the product complex of the gas-phase protolysis Hf(N(CH3)2)4 + HI → Hf(N(CH3)2)3I + HN(CH3)2, singlet; ωB97X-D3(BJ); Hf-N distance (bond that the reaction breaks) 2.50 Å; Hf-N Mayer bond order (bond that the reaction breaks) 0.29; H-I distance (bond that the reaction breaks) 3.21 Å; H-I Mayer bond order (bond that the reaction breaks) 0.00; Hf-I distance (bond that the reaction forms) 2.79 Å; Hf-I Mayer bond order (bond that the reaction forms) 0.94
CH3C(CH3)O adsorbed on the Pt(111) surface; rev-vdW-DF2 (remark: this method missed its lab check); adsorption energy (negative if bound) -0.67 eV; formation energy (against CH4(g), H2O(g) and H2(g)) 2.19 eV